Task: estimate the PBEsol result for Bi substituting for In in Ti5In2N3 [R-3m] (1 in 8).
Answer: electronic DOS in a window of about ±0.4 eV centered on the Fermi energy 0.550 states/eV per atom

Q: What does PBEsol give for a neutral niobium-on-titanium antisite defect (Nb(Ti)) (site 2 of 2) in NbWTi2O8 [Cmm2, No. 35] (cell size N_atoms = 24)?
A: The electronic DOS in a window of about ±0.4 eV centered on the Fermi energy is 0.477 states/eV per atom.

Q: What does rev-vdW-DF2 give for V$_3$Pd$_2$ [I4/mmm]?
A: The electronic DOS in a window of about ±0.4 eV centered on the Fermi energy is 0.908 states/eV per atom.

Q: What does LDA give for an Al atom occupying a Si lattice site in β-zirconium monosilicide (1 of 12 replaced)?
A: The electronic DOS in a window of about ±0.4 eV centered on the Fermi energy is 0.329 states/eV per atom.

Q: What does HSEsol give for the neutral H interstitial in PdCu$_2$ [I4/mmm] (simulation box of 27 atoms)?
A: The electronic DOS in a window of about ±0.4 eV centered on the Fermi energy is 0.185 states/eV per atom.

Q: What does LDA give for a neutral Sn vacancy (10-fold site) in MgYSn2 [I-42m] (32-atom cell)?
A: The electronic DOS in a window of about ±0.4 eV centered on the Fermi energy is 0.381 states/eV per atom.

Task: estimate the r2SCAN result for a neutral Hf monovacancy in Hf$_3$Ta$_2$Ge$_3$ [P6$_3$/mcm] (simulation box of 32 atoms).
Answer: electronic DOS in a window of about ±0.4 eV centered on the Fermi energy 0.426 states/eV per atom

Q: What does BEEF-vdW give for ordered In$_2$BiSe$_{0.75}$S$_{0.25}$ [C222]?
A: The electronic DOS in a window of about ±0.4 eV centered on the Fermi energy is 0.336 states/eV per atom.

Q: What does PBEsol give for an Au atom occupying an Al lattice site in CaF2-type platinum dialuminide (1 of 16 replaced)?
A: The electronic DOS in a window of about ±0.4 eV centered on the Fermi energy is 0.393 states/eV per atom.

Task: estimate the r2SCAN result for Sc$_5$Sb$_3$S [P-31m].
Answer: electronic DOS in a window of about ±0.4 eV centered on the Fermi energy 0.681 states/eV per atom

Task: estimate the r2SCAN+D3(BJ) result for a neutral native Te interstitial in ordered Hf$_{0.2}$Ti$_{0.8}$Se$_{1.6}$Te$_{0.4}$ [P-3m1] (simulation box of 45 atoms).
Answer: electronic DOS in a window of about ±0.4 eV centered on the Fermi energy 0.384 states/eV per atom

Q: What does r2SCAN+SOC give for a Hf atom occupying a Zr lattice site in ZrIrIn$_5$ [P4/mmm] (1 of 4 replaced)?
A: The electronic DOS in a window of about ±0.4 eV centered on the Fermi energy is 0.405 states/eV per atom.

Task: estimate the OFR2 result for MgMnPd14 [P4/mmm].
Answer: electronic DOS in a window of about ±0.4 eV centered on the Fermi energy 1.228 states/eV per atom, DOS spin polarization near E$_F$ -0.06 % and highest spin moment of any atom 4.023 μB

Q: What does r2SCAN+rVV10 give for D022 niobium trialuminide [I4/mmm]?
A: The electronic DOS in a window of about ±0.4 eV centered on the Fermi energy is 0.156 states/eV per atom.

Task: estimate the PBEsol result for an Ir atom occupying a Pt lattice site in Y$_4$PtAl$_3$ [Pmm2] (1 of 4 replaced).
Answer: electronic DOS in a window of about ±0.4 eV centered on the Fermi energy 0.855 states/eV per atom

Task: estimate the PBEsol result for a Hg atom occupying an Al lattice site (next to 7 Al and 5 W) in W$_2$MoAl$_8$ [C2/m] (1 of 24 replaced) (remark: doubtful: the average over energy may be far from the value at the Fermi level itself, and can even change the other way).
Answer: electronic DOS in a window of about ±0.4 eV centered on the Fermi energy 0.241 states/eV per atom

Q: What does PBEsol give for Nb substituting for Ta in Ba2TaRuO6 [Fm-3m] (1 in 4)?
A: The electronic DOS in a window of about ±0.4 eV centered on the Fermi energy is 0.374 states/eV per atom, the DOS spin polarization near E$_F$ is -37.28 %, the total magnetization of the cell is 3.805 μB and the highest spin moment of any atom is 0.632 μB.

Q: What does vdW-DF2 give for a neutral Ru monovacancy (next to 12 Mn, 3 Nb and 1 Ru) in NbMn$_8$Ru$_3$ [P3m1] (simulation box of 36 atoms)?
A: The electronic DOS in a window of about ±0.4 eV centered on the Fermi energy is 1.207 states/eV per atom.

Task: estimate the PBEsol result for Au substituting for Ni in YRh2NiSi2 [Imma] (1 in 6).
Answer: electronic DOS in a window of about ±0.4 eV centered on the Fermi energy 0.425 states/eV per atom

Q: What does r2SCAN give for a Cu atom occupying a Co lattice site in CoWP$_2$ [P6$_3$/mmc] (1 of 8 replaced)?
A: The electronic DOS in a window of about ±0.4 eV centered on the Fermi energy is 0.355 states/eV per atom.

Q: What does HSE06 give for a Fe atom occupying a Cu lattice site in Y$_4$RuCu$_2$Zn [R-3m] (1 of 8 replaced)?
A: The electronic DOS in a window of about ±0.4 eV centered on the Fermi energy is 0.506 states/eV per atom.

Q: What does BEEF-vdW give for an Au atom occupying a Cu lattice site (site 1 of 2) in SrCu$_3$ [R-3m] (1 of 24 replaced)?
A: The electronic DOS in a window of about ±0.4 eV centered on the Fermi energy is 0.385 states/eV per atom.

Task: estimate the r2SCAN+rVV10 result for a Rh atom occupying a Co lattice site (next to 6 Co, 3 Cu and 3 Ni) in Co$_4$NiCu [R3] (1 of 16 replaced).
Answer: electronic DOS in a window of about ±0.4 eV centered on the Fermi energy 0.812 states/eV per atom, DOS spin polarization near E$_F$ -68.12 %, total magnetization of the cell 31.62 μB and highest spin moment of any atom 1.965 μB

Q: What does HSE06 give for a neutral vanadium monovacancy (next to 13 V and 1 Zn) in V$_7$Zn [R-3m] (simulation box of 32 atoms)?
A: The electronic DOS in a window of about ±0.4 eV centered on the Fermi energy is 0.835 states/eV per atom.